* 3C-SiC:Al ([Al] = 10^16.5 cm⁻³, growth temperature 1200 °C, anion share 0.6): VASP (PBEsol with hybrid band edges) log10 hole carrier concentration (cm-3) 16.49, thermal ionisation energy of the acceptor 0.0839 eV, log10 of the compensating charge density in e/cm³ 12.63, supersaturation (μ − μ_sat) -0.773 eV
* LaAlF6 (C2/m): r²SCAN+rVV10 theoretical band gap 5.65 eV
* calcium orthosilicate (P2_1/c, No. 14): DFT (r2SCAN) heat of formation -3.31 eV/atom; vs expt.: Ca2SiO4 (monoclinic, P21/c): formation enthalpy = -2255.2 kJ/mol (298 K)
* CaHgO2 (R-3m, No. 166): r²SCAN+rVV10 net magnetic moment μ 0.00 μB per atom
* Pt/Ru(0001) at 250 °C and 100 Pa: our DFT code (PBE) (remark: counted from water less hydrogen) energy of O* 1.87 eV
* rock-salt zinc monosulfide (Fm-3m, No. 225): DFT (r2SCAN) net magnetic moment μ 0.00 μB per atom
* PtGa (P6_3/mmc, No. 194): DFT (r2SCAN) net magnetic moment μ 0.00 μB per atom
* Mg2NiSi (P6_3/mmc, No. 194), (11-20) slab: PET-MAD MLIP molecular adsorption energy of H2 (MLIP-relaxed structures) -0.26 eV
* Be4TeSe3 (P3m1): hybrid DFT (HSE06) theoretical band gap 2.87 eV
* Zr2CoAg2 (I4/mmm): DFT (LDA) average volume per atom 16.7 Å³ per atom
* YZrTe (I4/mmm), (112) surface: r²SCAN+rVV10 surface energy σ 1.29 J m⁻²
* Pd11Tl5 (P4/mmm): DFT (r2SCAN) average volume per atom 17.1 Å³ per atom